DFT results

AlFe₂W₈ (I4/mmm) (element: Fe) was studied in r2SCAN, contact part, where its Fe contact hyperfine field Bc equals 16.6 T.